| crystal | case | theory | remark | site-to-site jump distance across the barrier [Å] | maximum net host-atom displacement Δr_max for the jump [Å] | Em of that single hop from its higher-energy site (coarser settings) [eV] | ETS − E(deeper site) for that single hop at coarser settings [eV] |
|---|---|---|---|---|---|---|---|
| amorphous GeSe2 network | one triplet O2 molecule, at one cell's bottleneck, centred 2.47 Å from the nearest atom of the undisturbed glass, closest contact O to Se 3.01 Å | r²SCAN+rVV10 | a learned potential made the glass; the search can miss sites where the gas takes an electron or reacts; the top is approximate, as no saddle converged | 4.7 | 0.8 | 0.26 | 0.55 |
| amorphous CaMgSi2O6 network | one Ar atom, at one cell's bottleneck, in a ring of 1 Ca, 2 Mg, 3 Si and 6 O atoms, centred 1.53 Å from the nearest atom of the undisturbed glass, closest contact Ar to O 2.50 Å | r²SCAN+rVV10 | a learned potential made the glass; bonds of the glass change | 4.6 | 0.8 | 0.89 | 2.18 |
| amorphous As2Se3 | one NO molecule, at one cell's bottleneck, centred 2.4 Å from the nearest atom of the undisturbed glass, closest contact N to Se 2.61 Å | r²SCAN+rVV10 | a learned potential made the glass; the search can miss sites where the gas takes an electron or reacts | 4.3 | 0.8 | 0.30 | 0.51 |
| SiOₓ glass (x = 1.5, simulated as Si44O66) | one Ar atom, at one cell's bottleneck, in a ring of 6 Si and 6 O atoms, centred 1.95 Å from the nearest atom of the undisturbed glass, closest contact Ar to O 2.48 Å | r²SCAN+rVV10 | the glass is a bond-switching model | 6.3 | 0.1 | 2.29 | 2.43 |